Simulation summary

At the HSE06 on r2SCAN geometries (VASP) level, Si_C at the (0001) double Shockley stacking fault (2SSF) of type (6,2) in hexagonal silicon carbide (space group P6₃mc) (4H stacking, Zhdanov numbers ordered toward the Si-polar face, net charge 0, vs. its bulk k site) (remark: not checked against measurements) shows a site energy (0.9 Å from the fault's middle towards the cation face, in cubic stacking) of 0.025 eV, a site energy (1.6 Å from the fault's middle towards the anion face, in cubic stacking) of 0.024 eV and a site energy (4.1 Å from the fault's middle towards the anion face, in cubic stacking) of 0.016 eV.
According to r2SCAN+rVV10, the band of the O-H stretch of weakly hydrogen-bonded OH bonded to Si (the lower in wavenumber of 2 such; one mode per cell) at the reacting site before the step Hf-O-H* + ZrCl4 → Hf-O-ZrCl3* + HCl (earlier: HfCl4 binds at O-H and loses Cl as HCl, then H2O replaces the grafted group's Cl with OH, releasing HCl (three times)) on OH-terminated α-cristobalite SiO₂(101) with 4.9 single Si-OH groups per nm² (cell covering 1.6 square nanometres) (remark: not checked against measurements) has an infrared intensity (per cell, field normal to the surface) of 16 km/mol.
According to rev-vdW-DF2//r2SCAN+rVV10, initially bare Ge(100), with buckled dimers (p(2×2)), after adsorbing 1.6 HBr per nm² (1.28 nm² cell) (remark: r2SCAN+rVV10 missed its lab check on level shifts) has a shift of the vacuum level from the unmodified surface (against the potential deep in the slab) of 0.45 eV.
According to PBEsol ΔSCF on r2SCAN+rVV10 geometries, a C atom (bonded to H, 2 C and Mg; one of 6 alike) of intact adsorbed MgCp2 on bare (001) surface of C54-TiSi₂ (adsorption density 0.64 nm⁻²) (remark: not checked against measurements; the thin slab distorts; the surface is metastable, as it has a lower form; partly dissociated, with a bond stretched by over 18%; a charge-transfer final state, so the main line may lie higher) has a core-level C 1s binding-energy shift (relative to C bonded to H, 2 C and Mg in gaseous MgCp2, after adding the adsorbate-free surface's work function) of -1.49 eV.
At the DFT-HSE06 level, polar orthorhombic (Pca21) HfO₂ with Mn on 9.38% of the cation sites and compensating vacancies on 4.69% of the O sites (zero stress, single Hf₂₉Mn₃O₆₁ SQS, single domain, axis 1 ∥ long axis, axis 3 ∥ P (fluorite reference)) (remark: not checked against measurements; the polar phase is strongly distorted) shows a piezoelectric constant e33 of 0.71 C/m², a piezoelectric constant e31 of 0.62 C/m², a piezoelectric constant e32 of -0.47 C/m², a piezoelectric constant e15 of -0.11 C/m² and a piezoelectric constant e24 of 0.79 C/m².
At the rev-vdW-DF2 on r2SCAN+rVV10 geometries level, one H2O molecule in Ta₂O₅ (amorphous) (remark: not checked against measurements; a learned potential made the glass; for the intact gas, which may also react with the glass; in some cells a lower path may be missing, or the top is approximate, as no saddle converged, or the gas reacts beyond the saddle, or one of the path's saddles is unconfirmed, so the barrier may be too low) shows a barrier to permeation (highest point of the easiest path through the glass, relative to the free gas, median over 5 cells) of 1.14 eV and a barrier to diffusion (highest point of the easiest path through the glass, relative to the lowest site, median over 5 cells) of 2.12 eV.
At the B3LYP-D4/C-PCM with no outer waters level, the [TeCl₆]²⁻ anion in water (octahedral coordination, spin singlet) shows a highest harmonic wavenumber of 261 cm-1.
At the ωB97X-D3(BJ) level, the transition state of the gas-phase oxidative addition Mo(CH2CHCH2)Cp(CO) + H2O → MoH(CH2CHCH2)Cp(OH)(CO) (singlet reaction channel) shows a magnitude of the imaginary frequency of 1293 cm-1, a C-H distance (additional bond between the two reactants) of 1.64 Å, a C-H Mayer bond order (additional bond between the two reactants) of 0.23 and a total Hirshfeld charge on the first reactant's atoms of 0.15 e.
At the scalar-relativistic Hartree-Fock level, a pair of neutral Co and Ag atoms in vacuum (lowest potential curve found, separated-atom asymptote set to zero) (remark: not checked against measurements) shows an interaction energy (1.3 Å apart) of 40.44 eV, an interaction energy (1.4 Å apart) of 26.94 eV, an interaction energy (1.5 Å apart) of 18.20 eV, an interaction energy (1.6 Å apart) of 12.07 eV, an interaction energy (1.8 Å apart) of 5.297 eV and an interaction energy (2 Å apart) of 2.220 eV.
According to r2SCAN-D4//ωB97X-D3(BJ), gaseous MoOClI (name: chloroiodooxomolybdenum) (remark: not checked against measurements) has a vertical ionization energy of 8.75 eV, an adiabatic ionization energy of 8.65 eV and an adiabatic electron affinity of 2.00 eV.
According to optB88-vdW//r2SCAN+rVV10, the reaction N-H* + PCl3 → N-PCl2* + HCl on a-Si₃N₄ surface bearing 4.3 NH₂ groups and 4.3 NH groups per nm² (cell footprint 1.16 nm²) (remark: r2SCAN+rVV10 missed its lab check on barriers; its edge-sharing tetrahedra may be unusually reactive; one patch of a glass that a learned potential made; the adsorbed molecule has a nearly broken bond; the slab has a lower form) has an activation barrier (from the adsorbed state) of 0.41 eV.
According to DFT-HSE06, an O vacancy near the interface of amorphous HfO2 on amorphous InGa3Zn2O8 (2.6 Å into the amorphous InGa3Zn2O8 from interface 2, total charge +1, reaction: H in the O vacancy → the vacancy + H on a nearby anion) (remark: one path at one site in one model; the products have a lower arrangement; not checked against measurements) has a reverse barrier of 0.44 eV and a reaction energy (final less initial state) of 1.04 eV.